Computed values

Crystal	Space group	Case	Method	Energy relative to the P-3m1 order with 18% unlike pairs [meV/atom]
Mo2CrRuN4	P3m1	P3m1 order with 9% unlike pairs	RPA@r²SCAN	85.99